First-principles data

With HSE06 on r²SCAN geometries, we obtain for an O atom (bonded to 2 In and 1 Ga; 1.81 Å from the defect) at interstitial H (charge +1; as a hydroxyl; nearest metals Ga at 2.4 Å, Ga at 2.6 Å, Zn at 2.7 Å, Zn at 2.9 Å and In at 3.2 Å) in a-InGaZnO₄ at a low density of 4.75 g/cm³ (remark: such values missed their lab check; a learned potential made the glass; the sign means little, as η is near 1) an oxygen-17 quadrupolar coupling C_Q of 2.93 MHz.